## missing O atom with H added, near the boundary of amorphous SiO2 on amorphous InGaZnO4 (model 2), 1.7 Å into the amorphous SiO2 from interface 1
r2SCAN results
remark: one site in one model; one charge is only metastable; the passivant doesn't stay bonded at the defect; includes a wider rearrangement of the stack; an unsure charge correction; the same calculation in HSE06 missed its lab check
(+3/+2) charge transition level above the a-InGaZnO4 VBM: 2.13 eV

## N_O-F complex near the a-Al2O3/a-InGaZnO4 interface, 0.2 Å into the amorphous InGaZnO4 from interface 1
TASK results
remark: one site in one model; a metastable level in HSE06; the same calculation in HSE06 missed its lab check
(0/-1) charge transition level above the a-InGaZnO4 VBM: 1.34 eV